When glassy Hf₂₃.₆Y₁₁.₆O₆₄.₇ is calculated with DFT-r2SCAN (remark: a learned potential made the glass), the DC dielectric constant is 19.3.
We ran r2SCAN+rVV10 on glassy Hf₂₈.₁Ta₃.₃Al₁.₇O₆₆.₉ (remark: a learned potential made the glass) and found that its density ρ is 8.997 g/cm^3, its Young's modulus is 142 GPa, its average cation coordination is 6.25, its average bond length is 2.080 Å and its energy of formation from the elements is -3.61 eV per atom.
We ran DFT-r2SCAN on glassy Si₂₅.₇Mg₁₁.₅O₆₂.₈ (remark: a learned potential made the glass) and found that its DC dielectric constant is 5.50.
When glassy In₂₆.₄Ga₁₃.₆O₆₀ is calculated with r2SCAN+rVV10 (remark: a learned potential made the glass), the density ρ is 6.400 g/cm^3, the Young's modulus is 115 GPa, the average cation coordination is 5.28, the average bond length is 2.081 Å and the energy of formation from the elements is -1.86 eV per atom.
When glassy Si₁₆.₁P₉Ti₄.₈B₂.₃O₆₇.₈ is calculated with DFT-r2SCAN (remark: a learned potential made the glass), the DC dielectric constant is 5.57.
When amorphous Ge22As20Se58 is calculated with DFT-r2SCAN (remark: a learned potential made the glass), the DC dielectric constant is 9.16.
When amorphous 58.9HfO₂-30SiO₂-11.1Al₂O₃ (mol%) is calculated with DFT-r2SCAN (remark: a learned potential made the glass), the DC dielectric constant is 12.1.
When glassy In₂₄.₃Zn₇.₈Ga₇Sn₂.₁O₅₈.₈ is calculated with r2SCAN with HSE06's shift (remark: a learned potential made the glass), the index of refraction at 633 nm is 2.104.